Computed values

KOH in #14 was studied in PET-OMATPES (a learned potential that was trained on r²SCAN), at its own relaxed structure and not DFT's, where its E_form equals -1.46 eV per atom. In experiments on KOH (P21/m), the formation enthalpy is -425 kJ/mol (298 K). zinc-blende GaAs in F-43m was studied in PBE, where its E_form equals -0.35 eV per atom. Measurements on it find a formation enthalpy of -71 kJ/mol (298 K). Within HSE06+D3, SrFe2As2 in I4/mmm is found to have an E_form of -0.73 eV per atom. Within PBEsol, ErAu2 in #139 is found to have an E_form of -0.91 eV per atom.